## Mn at the Σ27 (115)[1-10] symmetric tilt grain boundary in fcc Cu, substitutional at Cu site, 1.0 solute atoms/nm²
PBEsol + Landauer transport results
remark: the same calculation in r2SCAN missed its lab check on pure metals' clean boundaries; may depend on the cell's size; what a magnetic solute adds depends strongly on the functional; may not be converged; the boundary changed form in its last relaxation
increase in resistance-area product over the clean boundary: 0.038 fΩ m²
AR: 0.160 fΩ m²
mean reflection coefficient for electrons: 15.3 %
ballistic Landauer conductance per unit area: 0.9591 ×10¹⁵ S/m²

## Mn segregated to the Σ3 (111)[1-10] symmetric tilt GB in body-centred cubic Mo, substitutional at Mo site, 1.45 solute atoms/nm²
LDA + Landauer transport results
remark: the same calculation in r2SCAN missed its lab check on pure metals' clean boundaries; what a magnetic solute adds depends strongly on the functional; the functionals differ on the solute's moment; may not be converged; its magnetic state is unsure
increase in resistance-area product over the clean boundary: -0.001 fΩ m²
AR: 0.757 fΩ m²
mean reflection coefficient for electrons: 49.0 %
ballistic Landauer conductance per unit area: 0.6474 ×10¹⁵ S/m²